| compound | symmetry | case | theory | remark | result |
|---|---|---|---|---|---|
| Co adatom on free-standing graphene with a divacancy having 4 edge C atoms substituted by O | - | in its adsorbed configuration | r²SCAN+rVV10 | - | Bader charge on the Co atom 0.96 e; Hirshfeld atomic spin moment, Co 2.05 μ_B; total spin moment M<sub>tot</sub> 3 μ_B; r<sub>min</sub>(Co–C) 1.87 Å; r<sub>min</sub>(Co–O) 1.89 Å |
| oxidation of the Si-Si bond in the silicon cluster model SiH<sub>2</sub>(OH)-SiF<sub>3</sub> by H<sub>2</sub>O<sub>2</sub> in aqueous solution | - | stepwise oxidation mechanism, 3 additional explicit waters, etchant concentration 1 mol/L | ωB97M-V/SMD//B3LYP-D4 | this method missed its lab check | complexation free energy at 25 °C (reactant complex minus separated reactants) 21.5 kJ/mol; relative Gibbs energy of TS1 (Si-O bond forming and H transfer, 25 °C, separated reactants taken as zero) 25.3 kJ/mol; ΔG of the pre-cleavage intermediate measured from the separated reactants at 25 °C 23.6 kJ/mol; relative Gibbs energy of TS2 at 25 °C (forming Si-O, breaking Si-Si and O-O, transferring H, separated reactants = 0) 50.5 kJ/mol; ΔG of the product complex vs. separated reactants (25 °C) -558.6 kJ/mol |
| Ni-substituted polar orthorhombic HfO<sub>2</sub> with Ni on 6.25% of cation sites and 3.12% of the O sites vacant to compensate it | - | zero stress, single Hf<sub>30</sub>Ni<sub>2</sub>O<sub>62</sub> SQS, homogeneous polarization switching via Pbcm, O ions crossing the cation planes | r²SCAN+rVV10 | this method missed its lab check; real films switch at far lower fields | intrinsic switching field from the maximum slope of the energy path, forward 28.7 MV/cm; intrinsic switching field from the maximum slope of the energy path, backward 16.4 MV/cm |
| the gas-phase ion-pair formation e⁻ + Ni(C2H4)(CO)3 → Ni(C2H4)(CO)2⁻ + CO⁺ + e⁻ | - | - | B2GP-PLYP-D3(BJ)//ωB97X-D3(BJ) | not checked against measurements | 0 K thermochemical threshold energy 15.17 eV |
| Ru(PF<sub>3</sub>)<sub>5</sub>(ads) → Ru(PF<sub>3</sub>)<sub>4</sub>(ads) + PF<sub>3</sub>(ads) on O-covered Ru(0001), initial O coverage 7.5 atoms nm⁻² | - | 1.59 nm² surface supercell | optB88-vdW//rev-vdW-DF2 | the same calculation in rev-vdW-DF2 missed its lab check on clean surfaces' barriers; the clean surface's cell may differ in width; the clean surface's value is doubtful | transition-state energy relative to that on the clean surface, both referenced to the gas phase 0.17 eV |
| otherwise H-covered Si(001)-2×1 | - | reaction SiHCl3(g) → SiHCl2* + Cl* (dissociative adsorption; SiHCl2 goes to the Ge atom and Cl to the Si atom) at the two atoms of one dimer (bare Si and bare Ge), 2.36 nm² cell | transition-state theory on r²SCAN+rVV10 | this method missed its lab check on barriers | log₁₀ of the first-order rate constant for reaction from the adsorbed state, in s⁻¹, at 800 °C 10.6; log₁₀ of the first-order rate constant for reaction from the adsorbed state, in s⁻¹, at 1000 °C 10.8 |
| hexagonal La<sub>2</sub>O<sub>3</sub> | P-3m1, no. 164 | zinc replacing lanthanum, spin state with total moment 2 μB for defect charge +1 and 1 μB for defect charge 0 | DD-r²SCAN | the same atoms are lower as another defect; the host also self-traps holes; from an extrapolated curve; such barriers missed their lab check, and real ones can be far lower | classical hole trapping barrier from configuration-coordinate potential energy curves, defect charge 0 before capture 0.00 eV; hole capture barrier from Marcus theory (initial charge state 0) 0.00 eV |
| Ce-alloyed polar Pca2₁ ZrO<sub>2</sub> with Ce on 18.8% of cation sites | - | fully relaxed (zero stress), one Zr<sub>26</sub>Ce<sub>6</sub>O<sub>64</sub> SQS realization, single ferroelectric domain, Voigt axes 1 ∥ long lattice vector and 3 ∥ P counted from fluorite | DFT (r2SCAN) | not checked against measurements | piezoelectric constant e<sub>33</sub> -1.34 C m⁻²; piezoelectric constant e<sub>31</sub> -1.37 C m⁻²; piezoelectric constant e<sub>32</sub> -1.62 C m⁻²; piezoelectric constant e<sub>15</sub> -0.16 C m⁻²; piezoelectric constant e<sub>24</sub> 0.76 C m⁻² |
| Ir(111), with a quarter layer of O in fcc hollows (2×2) | - | N atom (bonded to 2 C, and to Ir of the surface) of intact adsorbed pyridine, coverage 0.98 per nm² | r²SCAN+rVV10 | at best metastable, as a reacted form is lower | N-C bond distance 1.35 Å; bond length between adsorbate N and surface Ir 2.13 Å; z − z(top heavy atom of the adsorbate-free surface) 1.0 Å |
| amorphous InGaZnO_x (In/Ga/Zn molar ratio 1/3/6) | - | O atom (bonded to 1 Ga and 3 Zn at 1.87 to 2.14 Å), no defects, quench #2 | r²SCAN with semicore states | such values missed their lab check; a learned potential made the glass | C_Q (e²qQ/h) of ¹⁷O 2.26 MHz |
| substitutional N at the Al site 2.5 Å below the Al/Sc-terminated Al<sub>3</sub>Sc(111) surface | - | N does not stay on-site when relaxed | BEEF-vdW on rescaled rev-vdW-DF2 geometries | the same calculation in rev-vdW-DF2 missed its lab check on pure metals | substitutional incorporation energy (N source: gaseous NH<sub>3</sub> minus 3/2 H<sub>2</sub>, Al sink: crystalline Al) 1.01 eV; segregation energy E<sub>seg</sub> with respect to the same type of site at a depth of 4.9 Å (negative if this site is favoured) -0.14 eV |
| OH-terminated amorphous SiO<sub>2</sub> (4.1 OH nm⁻²) | - | etch step (*O)Si(OH)3 + H2O(g) → *OH + Si(OH)4(g) (H2O breaking the last Si-O back bond; once the site has reacted with 2 H2O), Si center with Si-O distances of 1.61, 1.61, 1.63 and 1.65 Å before reaction, 1.63 Å bond cleaved, 1.45 nm² simulation cell | HSE06-D3(BJ)//r²SCAN+rVV10 | r2SCAN+rVV10 missed its lab check on barriers; one patch of a glass that a learned potential made; one site of one small amorphous model; the surface is metastable, as it has a lower form | activation energy from the adsorbed state 1.65 eV; E<sub>TS</sub> (relative to separated reactants) 0.98 eV; energy barrier for the back reaction from the adsorbed product complex 1.42 eV |